La(SeO3)F in P21/m | r2SCAN | E above hull 57 meV/atom | cohesive energy per atom 5.18 eV per atom | crystal density 4.05 g/cm³
LiEuNiF6 in P-31c | r2SCAN+U | maximum local spin magnetic moment μ_spin within a sphere 5.90 μ_B | energy by which the best altermagnetic configuration is favored over the best non-altermagnetic one -117 meV per magnetic atom
MgZnPdF6 in P-31c | r2SCAN | mean atomic volume 12.0 Å³/atom
Sc2RhPdGa4 in Amm2 | r2SCAN | C11 149 GPa | C12 108 GPa | C13 89.7 GPa | C22 199 GPa | C23 86.8 GPa | C33 188 GPa
YIr12B6 in R-3m | r2SCAN | bare conduction-electron plasma energy E_p 2.75 eV | solar absorptance of an opaque sample 42 % | luminous transmittance T_lum for a 10 nm thin film 15 % | bandwidth of hyperbolic dispersion 0.00 eV | mean imaginary part of the interband dielectric function from 800 to 2500 nm 36
Ca2W3O8 in Cm | r2SCAN+U | B/G ratio 2.41 | longitudinal wave velocity 5.46 km/s | shear wave velocity 2.82 km/s | mean sound velocity v_m 3.16 km/s | θ_D 404 K | glass limit of κ_lat 1.1 W/m·K
ScNi2Cu3 in P6/mmm | r2SCAN | real part of the relative permittivity at 633 nm -2.4 | ε_2 at 633 nm 18
NaTlNiF6 in P-31c | r2SCAN+U | opposite-spin valence band edge below the VBM 0.15 eV | absolute difference between majority- and minority-spin CBM energies 0.05 eV
Ni5Cu2Zn2 in C2/m | r2SCAN | shear elastic modulus 68.9 GPa | Young's modulus 183 GPa | Poisson coefficient 0.33 | crystal density 9.13 g/cm³ | modulus of hydrostatic compression 181 GPa | A_U 1.7
Li4GdBiO6 in C2 | r2SCAN | effective valence band density of states (300 K) 2.2e+20 per cm³ | energy offset ΔE to the next same-spin valence band 0.08 eV | depth of the opposite-spin valence-band top below the VBM 0.16 eV
Hf4Co3Ru in I4/mmm | r2SCAN | magnetic moment 0.38 μB/atom
tridymite-type aluminium phosphate in P63mc | r2SCAN | modulus of hydrostatic compression 130 GPa [experiment: AlPO4 (berlinite, P3121): bulk modulus = 29.3 GPa (single crystal, 298 K, adiabatic)]
Y3CuAl3 in C2/m | r2SCAN | spontaneous magnetization 0.043 T | spin polarization at E_F 13 %
HfNiIrIn in F-43m | r2SCAN | bare conduction-electron plasma energy E_p 1.84 eV | lowest bulk plasmon energy 14.11 eV | solar absorptance of an opaque sample 48 % | luminous transmittance T_lum for a 10 nm thin film 36 % | mean imaginary part of the interband dielectric function from 800 to 2500 nm 53
CaNpVO6 in C2/c | r2SCAN shifted to the HSE06 gap | threshold energy for direct absorption of 1 per micrometer 3.48 eV | calculated energy difference ΔE (absorption onset minus band gap) 0.05 eV | threshold energy for direct absorption of 10 per micrometer 3.75 eV | α at 589 nm (direct transitions only) 0.00 per μm | ideal PCE at 0.5 μm absorber thickness (direct transitions only) 1.3 %
La4BiTe7 in P-4m2 | r2SCAN+rVV10 | mean imaginary part of the interband dielectric function from 800 to 2500 nm 2.0
Rb3Hg2F9 in P-3m1 | r2SCAN | nearest-neighbour Hg–F distance 2.11 Å | nearest-neighbour Rb–F distance 3.04 Å
Ti2IrTe6 in C2/m, 193Ir Mössbauer spectrum | r2SCAN+rVV10 | Ir Mössbauer shift δ (w.r.t. Ir metal) -1.03 mm/s
Ca2Rh3Sn5 in Cmc21 | r2SCAN | 4d-projected electron count per Rh site in the occupied bands 8.6 | mean energy of the filled rhodium 4d states measured from the Fermi level -2.33 eV | 5s-projected electron count per Sn site in the occupied bands 1.5 | mean energy of the filled tin 5s states measured from the Fermi level -7.52 eV | 5p-projected electron count per Sn site in the occupied bands 2.8 | mean energy of the filled tin 5p states measured from the Fermi level -3.02 eV
Ba6AsP2 in C2/m | r2SCAN+rVV10 | magnetic moment 0.11 μB/atom
technetium(VII) oxide in Pbca | r2SCAN+rVV10 | electron band mass 5.00 m₀
NiF3 in C2/m | r2SCAN+U+rVV10 | mean atomic volume 11.5 Å³/atom
Y2HfIr4Si3 in P-4m2 | r2SCAN | ε_2 at 3 eV excluding the intraband (Drude) term 15 | ε_2 at 5 eV excluding the intraband (Drude) term 9.8
Hf5AlSn2 in I4/mcm | r2SCAN | ρλ product along the least favorable axis 32.6 ×10⁻¹⁶ Ω m²